Simulation summary

PBE run on In2Al3As5 (R3m, rhombohedral), (0001)-plane biaxial strain: +2% finished: electron effective mass = 0.06 electron masses
PBE run on Hf3ZrO8 (Pmm2, orthorhombic) finished: electron effective mass = 0.91 electron masses
LAK run on Mg3Cd2O5 (I4/mmm, tetragonal), (100)-plane biaxial strain: -1.2% finished: electron effective mass = 0.28 electron masses
MS2 run on CdSSe4 (Pmn2_1, orthorhombic) (remark: doubtful) finished: electron effective mass = 0.48 electron masses
mBJ run on ScInAlN3 (I4mm) (remark: doubtful) finished: electron effective mass = 0.47 electron masses
revPBE run on PbMgFeH6 (F-43m), at 4 GPa finished: electron effective mass = 0.83 electron masses
GLLB-SC run on Ta3VO10 (Pm, monoclinic), (001)-plane biaxial strain: +2% (remark: doubtful) finished: electron effective mass = 3.91 electron masses
r2SCAN run on BaMgTe2O7 (Ama2, orthorhombic), +1.5% strain applied along the [100] axis finished: electron effective mass = 1.03 electron masses
PBE run on CSi3O8 (Cmmm) finished: electron effective mass = 0.55 electron masses
PBE run on CsLiCrO4 (F-43m, cubic) finished: electron effective mass = 3.47 electron masses
BLYP run on Sc2F3Cl3 (P-6m2, hexagonal), constrained to the Lu2F3Cl3 lattice finished: electron effective mass = 1.62 electron masses
WC run on ScInAl2O6 (R3, rhombohedral), -4.5% strain applied along the [0001] axis finished: electron effective mass = 0.40 electron masses
LDA run on GeSSe (P1, triclinic) finished: electron effective mass = 0.71 electron masses
LDA run on InGaS2 (P-6m2) finished: electron effective mass = 0.14 electron masses
PBEsol run on Sc2In2AlN5 (C2/m, monoclinic) finished: electron effective mass = 0.51 electron masses
r²SCAN+D3(BJ)-ATM run on W4Se5Te3 (Pm, monoclinic) (remark: doubtful) finished: electron effective mass = 0.54 electron masses
PBE+U run on Li8HfO6 (R-3, rhombohedral) (remark: doubtful) finished: electron effective mass = 0.60 electron masses
PBE run on LaYAl2O6 (I-42m), -3% biaxial strain in the (001) plane finished: electron effective mass = 0.65 electron masses
PBEsol run on Cd2SeS (Pmn21), +1.5% biaxial strain in the (001) plane finished: electron effective mass = 0.07 electron masses
PBEsol run on SnGeSi4 (Imm2, orthorhombic), under biaxial strain of +1.5% in the (001) plane, other dimensions fixed (remark: doubtful: the gap is so narrow that the bands may be inverted) finished: electron effective mass = 0.28 electron masses
PBE run on Mg2SnGeO6 (R3, rhombohedral) finished: electron effective mass = 0.27 electron masses
MS2 run on LaAlZrO5 (Amm2, orthorhombic), external pressure of 6 GPa finished: electron effective mass = 0.60 electron masses
PBEsol run on BaPbZr2O6 (Pmm2, orthorhombic), +1% axial strain along [001] at fixed cross-section finished: electron effective mass = 0.61 electron masses
revPBE+D3(BJ) run on SrMgOTe (Cmcm, orthorhombic) finished: electron effective mass = 0.24 electron masses
PBEsol run on WMo3O12 (Pm, monoclinic) finished: electron effective mass = 0.92 electron masses
PBE run on Cs3FBr2 (P-6m2, hexagonal) finished: electron effective mass = 0.42 electron masses
AM05 run on TiO2-B, +1.2% strain applied along the [001] axis finished: electron effective mass = 1.87 electron masses; vs measured: unstrained TiO2 (anatase, I41/amd): electron mass = 1 m_e (single crystal)
rSCAN run on YTaO4 (P-4m2, tetragonal) (remark: doubtful) finished: electron effective mass = 0.90 electron masses
PBEsol run on GeSn5N8 (F-43m, cubic), -1.5% strain applied along the [001] axis finished: electron effective mass = 0.11 electron masses
SCAN run on vacancy-ordered double perovskite Cs2PtCl6 (Fm-3m), +0.5% uniaxial strain along [111] finished: electron effective mass = 0.87 electron masses
PBE run on Ba2SrZr3O9 (Cmmm, orthorhombic) finished: electron effective mass = 0.48 electron masses
PBEsol run on CaSrSn2O6 (P4/mmm, tetragonal) finished: electron effective mass = 0.21 electron masses